Simulation summary

With r²SCAN, we obtain for an O atom (bonded to 2 In and 2 Ga; 3.30 Å from the defect) at an O vacancy holding one H (charge -1; as H on metal; the missing O was bonded to 2 In and 1 Zn; nearest metals In at 1.9 Å, In at 2.0 Å, In at 2.6 Å, Ga at 3.2 Å and Ga at 3.3 Å) in amorphous InGaZnO4 (cooled at 270 K/ps) (remark: not checked against measurements; a learned potential made the glass; metals trap two of the electrons, and in HSE06 such forms are almost never as stable as charge +1; includes a lasting rearrangement of the glass; without the cell's charged background, about 0.2 eV higher per unit of positive charge; with the core hole its sign may differ) an initial-state O 1s core-level binding energy shift relative to the O average in the defect-free film of 0.30 eV and an initial-state O 1s core-level shift (CLS) from the same atom's binding energy in the pristine structure of -0.15 eV.